Simulation summary

Task: estimate the r²SCAN result for U2PtC2 in I4/mmm.
Answer: bulk modulus K 159 GPa

Task: estimate the r²SCAN result for tetragonal Rh4AuIn3 in P4/mmm, #123.
Answer: bulk modulus K 178 GPa

Task: estimate the r²SCAN result for Ti4AgZn in P4/mmm.
Answer: bulk modulus K 122 GPa

Q: What does r²SCAN give for tetragonal Zr5VAu2 in P-4m2, #115?
A: The bulk modulus K is 126 GPa.

Task: estimate the r²SCAN result for SrIrGe2Si in I4mm.
Answer: bulk modulus K 98 GPa

Task: estimate the r2SCAN+rVV10 result for orthorhombic Rb2Te2 in Pbam, #55.
Answer: bulk modulus K 17 GPa

Q: What does r²SCAN give for cubic potassium hexafluoroantimonate (KSbF6) in Ia-3, #206?
A: The bulk modulus K is 20 GPa.

Task: estimate the r²SCAN result for monoclinic La4NiPt2 in C2/m, #12.
Answer: bulk modulus K 49 GPa